DFT results

compound, symmetry, case, functional, vertical distance above the unrelaxed step edge [Å], "signed horizontal distance from the ideal, unrelaxed step edge (downhill positive) [Å]", d_min(C-Ti) [Å]
cubic TiN, "Fm-3m, #225", "atomic C adsorbate on the (100)-oriented surface, unreconstructed vicinal (501) surface, steps along [010], terrace width 10.5 Å, one C per 8.4 Å of step length, C at a step site, bound to 1 step-edge and 1 step-foot Ti atoms", GGA-PBEsol, 0.07, 1.88, 1.89